Q: What does band alignment in G0W0 (on r2SCAN's bands) give for the (01-1) Tl₂HgCdInTa₃O₁₄ surface (P-1) (remark: about 0.5 eV less on a face of like energy; a learned potential puts a cut that couldn't be used 0.10 J/m² lower)?
A: The E_vac − E_VBM at the G0W0 level is 8.57 eV and the depth of the G0W0 conduction band minimum below the vacuum level at the most stable surface is 6.43 eV.

Q: What does band alignment in G0W0 (on r2SCAN's bands) give for the (001) Hg₃Cd₄O₆(OH)Cl surface (C2/m) (remark: the crystal distorts in a learned potential)?
A: The E_vac − E_VBM at the G0W0 level is 9.12 eV and the depth of the G0W0 conduction band minimum below the vacuum level at the most stable surface is 6.68 eV.

Task: estimate the band alignment in G0W0 (on r2SCAN's bands) result for the (0001) surface of W2O3(BO3)2 (R32).
Answer: E_vac − E_VBM at the G0W0 level 8.89 eV and depth of the G0W0 conduction band minimum below the vacuum level at the most stable surface 5.38 eV

Task: estimate the band alignment in G0W0 (on r2SCAN's bands) result for the (110) surface of YScRh2Te2 (I-42d) (remark: about 0.3 eV more on a face of like energy).
Answer: E_vac − E_VBM at the G0W0 level 3.83 eV and electron affinity from one-shot GW 3.05 eV

Task: estimate the band alignment in G0W0 (on r2SCAN's bands) result for the (100) Li₂ZnSnS₄ surface (I-4) (against: ZnS) (remark: a learned potential puts a cut that couldn't be used 0.12 J/m² lower).
Answer: E_vac − E_VBM at the G0W0 level 8.21 eV, electron affinity from one-shot GW 4.26 eV, barrier for electrons from cubic ZnS by G0W0 -0.73 eV, barrier for holes from cubic ZnS by G0W0 0.90 eV and limiting barrier from cubic ZnS by G0W0 -0.73 eV

Task: estimate the G0W0 from r2SCAN, with the vacuum from r2SCAN result for the (010) surface of La2MgZrO6 (P21/c) (against: GaAs).
Answer: E_vac − E_VBM at the G0W0 level 7.42 eV and electron affinity from one-shot GW 0.26 eV

Q: What does band alignment in G0W0 (on r2SCAN's bands) give for the (0001) face of BiSbO₃(SeO₄) (P-3)?
A: The E_vac − E_VBM at the G0W0 level is 10.72 eV and the electron affinity from one-shot GW is 6.04 eV.

Q: What does band alignment in G0W0 (on r2SCAN's bands) give for the (010) face of Ga₃Al₂O₆(AsO₄) (Pmn2₁)?
A: The E_vac − E_VBM at the G0W0 level is 10.76 eV and the depth of the G0W0 conduction band minimum below the vacuum level at the most stable surface is 4.48 eV.

Task: estimate the band alignment in G0W0 (on r2SCAN's bands) result for the (110) surface of TiTeO5 (P21/c) (remark: about 0.7 eV less on a face of like energy).
Answer: E_vac − E_VBM at the G0W0 level 10.19 eV and depth of the G0W0 conduction band minimum below the vacuum level at the most stable surface 6.18 eV

Q: What does band alignment in G0W0 (on r2SCAN's bands) give for the (010) BiInHf₂Ti₄O₁₆ surface (P2/c)?
A: The E_vac − E_VBM at the G0W0 level is 8.89 eV and the depth of the G0W0 conduction band minimum below the vacuum level at the most stable surface is 5.73 eV.

Q: What does band alignment in G0W0 (on r2SCAN's bands) give for the (131) As₂Se₅ surface (Fdd2) (remark: from the mean of two faces 0.6 eV apart)?
A: The E_vac − E_VBM at the G0W0 level is 6.34 eV and the depth of the G0W0 conduction band minimum below the vacuum level at the most stable surface is 3.57 eV.

Task: estimate the band alignment in G0W0 (on r2SCAN's bands) result for the (001) PbP₂O₇ surface (P-1).
Answer: E_vac − E_VBM at the G0W0 level 10.27 eV and depth of the G0W0 conduction band minimum below the vacuum level at the most stable surface 5.22 eV

Q: What does G0W0 from r2SCAN, with the vacuum from r2SCAN give for the (010) orthorhombic Ba₂SiO₄ surface?
A: The E_vac − E_VBM at the G0W0 level is 6.99 eV and the electron affinity from one-shot GW is -0.49 eV.

Task: estimate the G0W0 from r2SCAN, with the vacuum from r2SCAN result for the (101) surface of Zn2PCl (I-42d) (remark: from the mean of two faces 0.4 eV apart).
Answer: E_vac − E_VBM at the G0W0 level 6.73 eV and electron affinity from one-shot GW 3.42 eV

Task: estimate the band alignment in G0W0 (on r2SCAN's bands) result for the (001) Cs₄Na₃CaSbTe₃ surface (P4/nmm).
Answer: E_vac − E_VBM at the G0W0 level 3.47 eV and depth of the G0W0 conduction band minimum below the vacuum level at the most stable surface 0.53 eV

Task: estimate the band alignment in G0W0 (on r2SCAN's bands) result for the (001) surface of BiTaO4 (P-1) (remark: about 0.5 eV more on a face of like energy).
Answer: E_vac − E_VBM at the G0W0 level 7.13 eV and depth of the G0W0 conduction band minimum below the vacuum level at the most stable surface 2.73 eV

Task: estimate the band alignment in G0W0 (on r2SCAN's bands) result for the (010) SnMoO₄F₂ surface (P-1).
Answer: E_vac − E_VBM at the G0W0 level 10.72 eV and depth of the G0W0 conduction band minimum below the vacuum level at the most stable surface 5.87 eV

Task: estimate the G0W0 from r2SCAN, with the vacuum from r2SCAN result for the (001) LiTlBa₂Mg₄W₂O₈(PO₄)₄ surface (C2).
Answer: E_vac − E_VBM at the G0W0 level 11.02 eV and electron affinity from one-shot GW 6.30 eV

Q: What does band alignment in G0W0 (on r2SCAN's bands) give for the (2-1-12) TlSiAsO₆ surface (P312) (remark: about 0.5 eV less on a face of like energy)?
A: The E_vac − E_VBM at the G0W0 level is 9.55 eV and the depth of the G0W0 conduction band minimum below the vacuum level at the most stable surface is 6.05 eV.

Q: What does band alignment in G0W0 (on r2SCAN's bands) give for the (100) surface of CsLiTe (P4/nmm)?
A: The E_vac − E_VBM at the G0W0 level is 5.06 eV and the electron affinity from one-shot GW is 1.15 eV.

Task: estimate the G0W0 from r2SCAN, with the vacuum from r2SCAN result for the (001) Ra₂Ba₂O(O₂)₃ surface (P4/nmm).
Answer: E_vac − E_VBM at the G0W0 level 4.83 eV and electron affinity from one-shot GW 1.03 eV

Q: What does band alignment in G0W0 (on r2SCAN's bands) give for the (110) surface of 3C-SiC (F-43m) (atoms: as cut)?
A: The E_vac − E_VBM at the G0W0 level is 6.94 eV and the electron affinity from one-shot GW is 4.37 eV.
Measurements on SiC (3C, F-43m) find an electron affinity of 3.8 eV. Measurements on SiC (cubic, F-43m) find an ionisation energy of 7 eV (photoemission threshold).

Task: estimate the band alignment in G0W0 (on r2SCAN's bands) result for the (102) PbGe₄O₁₀ surface (Pnnm) (remark: about 0.4 eV less on a face of like energy).
Answer: E_vac − E_VBM at the G0W0 level 9.38 eV and electron affinity from one-shot GW 6.64 eV

Task: estimate the band alignment in G0W0 (on r2SCAN's bands) result for the (0001) Cs₆ZnAs₂Te surface (R-3m).
Answer: E_vac − E_VBM at the G0W0 level 3.05 eV and depth of the G0W0 conduction band minimum below the vacuum level at the most stable surface 0.99 eV

Q: What does band alignment in G0W0 (on r2SCAN's bands) give for the (100) Al₄Ge₃Sb₄SiO₂₄ surface (Cmm2)?
A: The E_vac − E_VBM at the G0W0 level is 9.84 eV and the depth of the G0W0 conduction band minimum below the vacuum level at the most stable surface is 4.89 eV.

Task: estimate the band alignment in G0W0 (on r2SCAN's bands) result for the (010) Cs₂Ge₂SiO₇ surface (Cc).
Answer: E_vac − E_VBM at the G0W0 level 5.89 eV and electron affinity from one-shot GW -0.26 eV

Task: estimate the G0W0 from r2SCAN, with the vacuum from r2SCAN result for the (100) InBrF₂ surface (C222₁).
Answer: E_vac − E_VBM at the G0W0 level 9.97 eV and electron affinity from one-shot GW 5.84 eV

Q: What does band alignment in G0W0 (on r2SCAN's bands) give for the (010) InClF₂ surface (Cmcm)?
A: The E_vac − E_VBM at the G0W0 level is 10.57 eV and the depth of the G0W0 conduction band minimum below the vacuum level at the most stable surface is 5.24 eV.

Q: What does G0W0 from r2SCAN, with the vacuum from r2SCAN give for the (11-1) KNa₃Ga₄Te₈ surface (P2₁) (against: water) (remark: from the mean of two faces 1.2 eV apart; about 0.3 eV more on a face of like energy)?
A: The E_vac − E_VBM at the G0W0 level is 6.12 eV and the electron affinity from one-shot GW is 3.38 eV.

Task: estimate the band alignment in G0W0 (on r2SCAN's bands) result for the (011) CsKSe₂ surface (Pmc2₁).
Answer: E_vac − E_VBM at the G0W0 level 3.58 eV and depth of the G0W0 conduction band minimum below the vacuum level at the most stable surface 0.44 eV

Q: What does band alignment in G0W0 (on r2SCAN's bands) give for the (110) Cs₄AuI₃ surface (Im-3m) (against: Si)?
A: The E_vac − E_VBM at the G0W0 level is 6.16 eV, the electron affinity from one-shot GW is 1.07 eV, the G0W0 electron injection barrier from Si at the most stable facet is 3.55 eV, the G0W0 hole injection barrier from silicon at the most stable surface is 0.23 eV and the minimum band offset relative to Si (G0W0) is 0.23 eV.

Q: What does band alignment in G0W0 (on r2SCAN's bands) give for the (010) In₂Ge₂O₇ surface (P2₁/c) (remark: about 0.5 eV more on a face of like energy)?
A: The E_vac − E_VBM at the G0W0 level is 9.59 eV and the depth of the G0W0 conduction band minimum below the vacuum level at the most stable surface is 5.13 eV.